DFT results

| crystal | space group | case | functional | result |
|---|---|---|---|---|
| stannite-type SnHgCu$_{2}$Te$_{4}$ | - | - | DFT (LDA) | calculated VBM–CBM gap 0.00 eV |
| Sc4InAl2N7 | R-3m | - | DFT-PBEsol | m$_{e}$* 0.41 m_0 |
| Cu$_{4}$PbCdO$_{6}$ | Pmm2, no. 25 | lattice parameters set to CaCdCu$_{4}$O$_{6}$ values | PBEsol+U | near-Fermi-level density of states (DOS, window half-width ≈ 0.4 eV) 0.346 states/eV per atom |
| Cr$_{2}$Mo$_{2}$C$_{3}$ | C2/m, no. 12 | - | revTPSS | near-Fermi-level density of states (DOS, window half-width ≈ 0.2 eV) 0.683 states/eV per atom |
| Nb$_{2}$Au$_{2}$SeS$_{5}$ | Cm, no. 8 | - | DFT-r2SCAN | mass per unit volume 7.161 g/cc; average nearest-neighbor distance 2.473 angstrom; cell parameter a 14.33 angstrom; unit cell dimension b 3.423 angstrom; c-axis lattice parameter 7.743 angstrom; interaxial angle β in the conventional cell 90.37 deg |
| Cu7Ge | Fm-3m | - | PET-OMat-S (machine-learned potential) | min. optical phonon freq. at Γ (imag. as negative) 94.02 1/cm |
| Sn2Pb2SeTe3 | I4/mmm | - | DFT-r2SCAN | heat of formation -0.40 eV/atom |
| InNi$_{8}$Ca$_{3}$ | R3m, no. 160 | P = 5 GPa | SG4 | near-Fermi-level density of states (DOS, window half-width ≈ 0.4 eV) 0.825 states/eV per atom |